Calculated properties

## Co(0001), with a full layer of H in fcc hollows, reaction aniline → NHPh* + H* (by N-H scission), 0.84 nm² cell
rev-vdW-DF2//r²SCAN+rVV10 results
remark: r2SCAN+rVV10 missed its lab check on barriers
activation energy Ea referenced to the adsorbed state: 2.06 eV
ETS relative to the separated reactants: 1.44 eV

## clean Si0.5Ge0.5(001)-2×1, reaction GeH4(g) → GeH3* + H* (dissociative adsorption) at the two atoms of one dimer (bare Si and bare Si), 2.46 nm² cell
HSE06-D3(BJ)//r²SCAN+rVV10 results
remark: r2SCAN+rVV10 missed its lab check on barriers; one random arrangement of the alloy
Ea (relative to the adsorbed state): 0.33 eV
ETS relative to separated reactants: -0.12 eV
backward reaction barrier: 2.25 eV

## amorphous Al2O3 film surface with an areal OH density of 7.2/nm², reaction OH* + iPrOH → OiPr* + H2O (iPrOH = isopropanol), 1.11 nm² supercell
optB88-vdW//r²SCAN+rVV10 results
remark: r2SCAN+rVV10 missed its lab check on barriers; one patch of a glass that a learned potential made; the slab has a lower form
activation energy Ea referenced to the adsorbed state: 0.97 eV
ETS relative to the separated reactants: -0.29 eV

## amorphous phase of Si3N4, reaction Si-N + HF → Si-F + H-N of one molecule with one Si-N bond, attack on the Si of an SiN4 unit at one 1.78 Å bond chosen for a low saddle point, leaving N shared by 3 Si at 116° and 125° to that bond
PBE0-D3(BJ) on r²SCAN+rVV10 geometries results
remark: barely checked against measurements; a learned potential made the glass; probably about 0.2 eV too low, to judge by coupled cluster on molecules; next to no barrier is left with zero-point energy; the attacked bond doesn't fully break
E_act with respect to the molecule's most favorable state next to the bond: 0.11 eV

## α-quartz SiO2(0001) with 9.7 OH per nm², all in geminal Si(OH)2 pairs, etch step (*O)2SiF2 + HCl(g) → (*O)SiClF2 + *OH (HCl breaking the Si-O back bond), 1.44 nm² surface cell
ωB97M-V//r²SCAN+rVV10 results
remark: r2SCAN+rVV10 missed its lab check on barriers; a higher saddle may lie on the way; the saddle covers only a later part of the step
activation energy Ea, referenced to the adsorbed state: 1.67 eV
transition state energy with respect to the separated reactants: 1.19 eV

## amorphous HfO2 film surface with an areal OH density of 6.7/nm², reaction O-H* + AlMe3 → O-AlMe2* + CH4 (AlMe3 = trimethylaluminium), 1.19 nm² supercell
r²SCAN+rVV10 results
remark: this method missed its lab check on barriers; one patch of a glass that a learned potential made
activation energy Ea referenced to the adsorbed state: 0.34 eV
ETS relative to the separated reactants: -1.37 eV

## unpassivated Au(111) surface, reaction SiMe3(NMe2) → SiMe3* + NMe2* (dissociative adsorption), 1.16 nm² surface cell
RPBE//r²SCAN+rVV10 results
remark: r2SCAN+rVV10 missed its lab check on barriers
Ea (relative to the adsorbed state): 2.26 eV
ETS relative to separated reactants: 2.91 eV
overall barrier height, largest energy difference between any state and a later, higher one: 2.91 eV

## otherwise H-covered Si(110), reaction BCl3(g) → BCl2* + Cl* (dissociative adsorption) at two bonded surface atoms (bare Si and bare Si), 1.25 nm² cell
r²SCAN+rVV10 results
remark: this method missed its lab check on barriers; a barrierless path may exist
Ea (relative to the adsorbed state): 0.04 eV
ETS relative to separated reactants: -0.32 eV
backward reaction barrier: 2.00 eV
overall barrier height, largest energy difference between any state and a later, higher one: 0.04 eV

## amorphous MoO3 with 4.1 OH per nm² (a model of molybdenum's native oxide), carrying the product of O-H* + MoO2Cl2 → O-MoO2Cl* + HCl, reaction MoO2Cl* + H2 → MoHO2* + HCl, 1.46 nm² supercell
r²SCAN+rVV10 results
remark: not checked against measurements; an approximate top, which may be no true saddle; one patch of a glass that a learned potential made; the precursor's own reaction is doubtful
activation energy Ea referenced to the adsorbed state: 1.26 eV
ETS relative to the separated reactants: 1.21 eV

## a-TiO2 with 4.1 OH groups per nm² after chemisorption of Ru(DMBD)(CO)3 as Ru(DMBD)(CO)2* with loss of CO, reaction Ru(dmbd)(CO)2* + H2 → Ru(dmbd)(CO)(H2)* + CO, 1.46 nm² supercell
rev-vdW-DF2//r²SCAN+rVV10 results
remark: not checked against measurements; one patch of a glass that a learned potential made; the ligand could probably leave far faster unaided
activation energy Ea referenced to the adsorbed state: 1.87 eV
ETS relative to the separated reactants: 1.68 eV

## YF3(010), ligand transfer F* + SiCl2(CH3)2 → Cl* + SiFCl(CH3)2, which hands Cl to a top Y atom (originally bonded to 8 F), 1.66 nm² surface cell
rev-vdW-DF2//r²SCAN+rVV10 results
remark: r2SCAN+rVV10 missed its lab check on barriers; a higher saddle may lie on the way; the saddle covers only a later part of the step
activation energy Ea, referenced to the adsorbed state: 0.62 eV
transition state energy with respect to the separated reactants: 0.16 eV
overall energy barrier, desorption included (largest energy rise from any state to any later state): 0.62 eV

## clean (111) facet of Cu, reaction H2 → H* + H*, 0.88 nm² supercell
optB88-vdW//r²SCAN+rVV10 results
remark: r2SCAN+rVV10 missed its lab check on barriers
activation energy Ea referenced to the adsorbed state: 0.68 eV
ETS relative to the separated reactants: 0.62 eV

## hydroxylated bixbyite In2O3(111), with 3.4 bridging OH per nm², reaction O-ZnEt* + H2O → O-Zn(OH)* + C2H6 (co-reactant's ligand exchange; following O-H* + ZnEt2 → O-ZnEt* + C2H6; the grafted Zn is bonded to one O and one OH of the surface), 1.78 nm² cell
HSE06-D3(BJ)//r²SCAN+rVV10 results
remark: r2SCAN+rVV10 missed its lab check on barriers
Ea (relative to the adsorbed state): 1.37 eV
ETS relative to separated reactants: 0.35 eV
backward barrier from the adsorbed products: 1.04 eV

## Ge(111) covered by 1 ML Cl (one per top Ge atom), etch step (*Ge)2GeCl2 → the surface without it + GeCl2(g) (GeCl2 leaving; once the site has reacted with 1 HCl), 1.25 nm² surface cell
RPBE//r²SCAN+rVV10 results
remark: r2SCAN+rVV10 missed its lab check on barriers; includes the strain of a crowded layer
activation energy Ea: 0.12 eV
backward barrier from the adsorbed product state: 0.51 eV
overall energy barrier, desorption included (largest energy rise from any state to any later state): 0.12 eV

## amorphous InGaZnO4 film surface with an areal OH density of 6.9/nm², reaction BuSH → SBu* + H* (by S-H scission; BuSH = butanethiol), 1.16 nm² supercell
rev-vdW-DF2//r²SCAN+rVV10 results
remark: r2SCAN+rVV10 missed its lab check on barriers; a lower path may exist; one patch of a glass that a learned potential made; the slab has a lower form
activation energy Ea referenced to the adsorbed state: 0.47 eV
ETS relative to the separated reactants: -0.37 eV

## amorphous Si2N2O (1.7 NH2/nm², 3.4 OH/nm², 3.4 NH/nm²), reaction N-H* + Ru(tmm)(CO)3 → N-Ru(CO)3(tmm·H)* (Ru(tmm)(CO)3 = tricarbonyl(trimethylenemethane)ruthenium), 1.18 nm² supercell
HSE06-D3(BJ)//r²SCAN+rVV10 results
remark: r2SCAN+rVV10 missed its lab check on barriers; a lower path may exist; its edge-sharing tetrahedra may be unusually reactive; one patch of a glass that a learned potential made; the slab has a lower form
activation energy Ea referenced to the adsorbed state: 1.64 eV
ETS relative to the separated reactants: 0.84 eV

## 4H-SiC(000-1), with one F on each top C atom, etch step F2(g) → F (near the surface, with no covalent bond to it) + F (on its neighbour Si), with the surface's C-Si parted (the first reaction of F2 near the C-Si back bond of (*Si)3CF), 0.98 nm² surface cell
rev-vdW-DF2//r²SCAN+rVV10 results
remark: r2SCAN+rVV10 missed its lab check on barriers; another bond may react more easily; on the hexagonally stacked one of this polytype's two terraces
activation energy Ea, referenced to the adsorbed state: 0.96 eV
transition state energy with respect to the separated reactants: 0.90 eV
backward reaction barrier: 1.25 eV
maximum energy climb along the reaction path, from any state to a later one: 0.96 eV

## clean (110) surface of GaP, reaction SiH4(g) → SiH3* + H* (dissociative adsorption; SiH3 goes to the P atom and H to the Ga atom) at two bonded surface atoms (bare Ga and bare P), 1.25 nm² supercell
rev-vdW-DF2//r²SCAN+rVV10 results
remark: r2SCAN+rVV10 missed its lab check on barriers
forward barrier from the adsorbed state: 1.13 eV
TS energy relative to isolated reactants: 0.78 eV
ΔE‡_rev: 1.60 eV
largest energy rise from any state to any later state along the reaction coordinate: 1.13 eV

## pristine (100) surface of TiN, reaction imidazole → N2C3H3* + H* (by N-H scission, with the H going to the surface's N), 1.16 nm² supercell
RPBE//r²SCAN+rVV10 results
remark: r2SCAN+rVV10 missed its lab check on barriers; its electronic state is in doubt
activation energy Ea referenced to the adsorbed state: 1.14 eV

## H-covered AlN(000-1), reaction Ga(CH3)3(g) + H* → Ga(CH3)2* + CH4(g) (exchange with a surface group; the molecule's C atom bonds to the surface group's H atom, and the rest of the molecule stays on the surface) at a surface N atom, H on three top atoms in four, 1.00 nm² cell
rev-vdW-DF2//r²SCAN+rVV10 results
remark: not checked against measurements
Ea (relative to the adsorbed state): 1.33 eV
ETS relative to separated reactants: -0.17 eV
backward barrier from the adsorbed products: 0.68 eV

## H/GaN(0001), with the reaction site excluded from the H coverage, reaction CH3* + H* → CH2* + H2(g) (elimination from an adsorbed fragment; the group's H leaves with the other site's H) at two neighbouring top atoms (Ga-CH3 and Ga-H), three out of four top-layer atoms carry H, 1.05 nm² simulation cell
ωB97M-V//r²SCAN+rVV10 results
remark: not checked against measurements
reaction barrier: 2.68 eV
backward barrier from the adsorbed products: 0.76 eV

## clean mixed-dimer InP(001)-(2×4) surface, reaction Ga(C2H5)3(g) → Ga(C2H5)2* + C2H5* (dissociative adsorption; Ga(C2H5)2 goes to the P atom and C2H5 to the In atom) at the two atoms of one dimer (bare In and bare P), 2.77 nm² surface cell
ωB97M-V//r²SCAN+rVV10 results
remark: r2SCAN+rVV10 missed its lab check on barriers; a lower path may exist
Ea (relative to the adsorbed state): 0.56 eV
ETS relative to separated reactants: -0.57 eV
backward reaction barrier: 0.86 eV

## hydroxylated (010) surface of β-Ga2O3 with terminal and bridging OH densities of 5.8 and 5.8 nm⁻², respectively, reaction O-H* + (O)2GaMe* → (O)3Ga* + CH4 (later ligand exchange; following O-H* + GaMe3 → O-GaMe2* + CH4 and then O-H* + O-GaMe2* → (O)2GaMe* + CH4; the grafted Ga is bonded to two O and two OH of the surface), 1.37 nm² surface cell
r²SCAN+rVV10 results
remark: this method missed its lab check on barriers
reaction barrier: 1.56 eV
backward barrier from the adsorbed products: 1.19 eV

## amorphous phase of MgSiO3, reaction Mg-O + H2O → Mg-OH + H-O of one molecule with one Mg-O bond, at one 3.04 Å bond picked as typical, with the attacked Mg bonded to 5 O, and the leaving O to 2 Si at angles of 77° and 149° to the bond
r²SCAN+rVV10 results
remark: barely checked against measurements; a learned potential made the glass; other bonds change too; probably about 0.2 eV too low, to judge by coupled cluster on molecules; the search is unsure in glasses with a metal; includes the molecule's move from another atom, where it may react more easily; the attacked bond doesn't fully break
E_act with respect to the molecule's most favorable state next to the bond: 1.82 eV